Computed values

HfWCr (Imma) / r2SCAN meta-GGA / ωp 3.88 eV / √⟨v_F²⟩ 4.90 ×10⁵ m/s / ρ0 × λ 17.2 ×10⁻¹⁶ Ω m² / smallest intraband plasma frequency 3.68 eV / Drude plasma energy (maximum over directions) 4.02 eV / ρλ along the most favorable axis 15.7 ×10⁻¹⁶ Ω m²